{"formula": "atomic P on the Rh(100) surface", "case": "1.7 P atoms/nm², most stable site", "xc": "rev-vdW-DF2", "vibrational frequency of P in the fixed host (lowest of three modes) [cm⁻¹]": 273, "vibrational frequency of P in the fixed host (middle of three modes) [cm⁻¹]": 275, "vibrational frequency of P in the fixed host (highest of three modes) [cm⁻¹]": 275}